First-principles data

Within optB86b-vdW on r2SCAN geometries, a substitutional vanadium impurity at the Sc site in cubic ScAl (Pm-3m, no. 221) (chemical-potential range limited by precipitation of the pure elements or by vacancies forming spontaneously, without other compounds as competing phases) (remark: not checked against measurements) is found to have a solution energy (Sc-rich, V from bulk V) of 1.53 eV and a solution energy (Al-rich, V from bulk V) of 0.58 eV.
Ag_Nb in hexagonal niobium mononitride (P-6m2, no. 187) (chemical-potential range limited by precipitation of the pure elements or by vacancies forming spontaneously, without other compounds as competing phases) was studied in optB86b-vdW on r2SCAN geometries (remark: not checked against measurements), where its solution energy (Nb-rich, Ag from bulk Ag) equals 4.94 eV and its solution energy (N-rich, Ag from bulk Ag) equals 2.27 eV.
Within PBEsol on r2SCAN geometries, an additional niobium atom in the amorphous TiN matrix (geometry-optimized from the largest cavities, site average) (remark: not checked against measurements; a learned potential made the glass; the glass settled further at some sites) is found to have a solution energy (against bulk Nb) of 0.09 eV.
Within RPBE on r2SCAN geometries, Ga_Au in cubic purple gold (Fm-3m, no. 225) (chemical-potential range limited by precipitation of the pure elements or by vacancies forming spontaneously, without other compounds as competing phases) (remark: not checked against measurements) is found to have a solution energy (Au-rich, Ga from bulk Ga) of 1.45 eV and a solution energy (Al-rich, Ga from bulk Ga) of 0.20 eV.
Within PBEsol on r2SCAN geometries, Auᵢ in hexagonal dipalladium silicide (P-62m, no. 189) (remark: not checked against measurements) is found to have a solution energy (against bulk Au) of 0.88 eV.
Within r2SCAN+rVV10 on r2SCAN geometries, an additional rhodium atom in the amorphous Ga₂O₃ matrix (in charge state +1, EF = (E_VBM + E_CBM)/2, averaged over the most favourable site per cell) (remark: not checked against measurements; a learned potential made the glass) is found to have a solution energy (against bulk Rh) of 0.61 eV and a solution energy (against a free Rh atom) of -5.18 eV.
Within r2SCAN, an additional tin atom in the amorphous HfO₂ matrix (for q = 0, averaged over cells with only the lowest-energy site of each counted) (remark: not checked against measurements; a learned potential made the glass; the glass settled further in some cells) is found to have a solution energy (against bulk Sn) of 2.45 eV and a solution energy (against a free Sn atom) of -0.68 eV.
Ir_Os in cubic OsAl (Pm-3m, no. 221) was studied in PBEsol on r2SCAN geometries (remark: not checked against measurements), where its solution energy (against bulk Ir and bulk Os) equals -1.26 eV.
Y_Zr in cubic zirconium monocarbide (Fm-3m, no. 225) (chemical-potential range limited by precipitation of the pure elements or by vacancies forming spontaneously, without other compounds as competing phases) was studied in PBEsol on r2SCAN geometries (remark: not checked against measurements), where its solution energy (Zr-rich, Y from bulk Y) equals 0.92 eV and its solution energy (C-rich, Y from bulk Y) equals -0.05 eV.
Within r2SCAN on r2SCAN+rVV10 geometries, one N2 molecule in amorphous CaMgSi2O6 (at one cell's lowest site, centred 2.26 Å from the nearest atom of the undisturbed glass, closest contact N to O 2.43 Å) (remark: not checked against measurements; a learned potential made the glass) is found to have a solution energy (from the free gas, negative if bound) of 0.79 eV.
Within r2SCAN, the V_Ta–F complex in trigonal ditantalum carbide (P-3m1, no. 164) (F adjacent to 3 Ta, including the cost of creating the vacancy, HF as F source with H₂ as by-product, elemental reservoir for the removed Ta) (remark: not checked against measurements) is found to have a solution energy (without zero-point energy) of 4.39 eV and a solution energy (with zero-point energy) of 4.34 eV.